Zr3S2Se4, Sb substituting for Se (site 1 of 2) in a sheet, 1 in 12 by PET-OMAD-S (machine-learned potential) => substitution energy 2.51 eV
Zr3GeO8 in #121, titanium substitutional on zirconium (4-fold site), 1-in-6 replacement by PBEsol => substitution energy 1.39 eV
ordered MoSSe0.5Te0.5 in #187, iodine substitutional on selenium, 1-in-6 replacement by PET-OMat-S+D3(BJ) (machine-learned potential) => substitution energy 1.09 eV
Sr2CoReO6 in #14, chlorine substitutional on oxygen (site 1 of 3), 1-in-24 replacement by r2SCAN (remark: not the ground state; doubtful) => substitution energy 2.82 eV
Y2AgSn in #123, gold substitutional on silver, 1-in-8 replacement by r²SCAN+rVV10 => substitution energy -0.93 eV
ThNiAl in P31m, Ge substituting for Al, 1 in 9 by r²SCAN+rVV10+SOC (remark: doubtful: it includes the strain energy of another functional's geometry) => substitution energy -0.23 eV
Mn5Al8 in #160, copper substitutional on aluminum (next to 8 Al and 4 Mn), 1-in-16 replacement by PET-OMat-S (machine-learned potential) => substitution energy 0.25 eV
ordered Ga0.875Al0.125Te0.5Se0.5 in #156, silicon substitutional on gallium (site 5 of 7), 1-in-21 replacement by LDA (remark: doubtful: it includes the strain energy of another functional's geometry) => substitution energy 1.30 eV